First-principles data

Ge(100)-2×1 covered by SH and H (one each per dimer), same-side SH arrangement along the dimer row, reaction S-H* + Si2Cl6 → S-Si(SiCl3)Cl2* + HCl (first ligand exchange; SiCl3 = trichlorosilyl), 1.28 nm² simulation cell | rev-vdW-DF2//r2SCAN+rVV10 (remark: not checked against measurements) | E_ads of the unreacted molecule (negative = bound): -0.38 eV | net reaction energy including product desorption, from separated reactants to separated products: 0.24 eV | energy of the separated products relative to the separated reactants, at the best site found: 0.00 eV | pre-desorption reaction energy, from separated reactants to adsorbed products: 0.15 eV | desorption energy of the gas-phase product: 0.08 eV